CoAg (Cmmm, no. 65) / PW91 / calculated band gap E$_g$: 0.00 eV
Pb$_2$ZrSnO$_6$ (Amm2, no. 38), (100) in-plane biaxial strain of -3% / PBE0@PBE / calculated band gap E$_g$: 4.63 eV
InAg7O4 (R-3m) / DFT-PBEsol / calculated band gap E$_g$: 0.34 eV
CaZnF$_4$ (Cmmm, no. 65) / PBE0 / calculated band gap E$_g$: 8.15 eV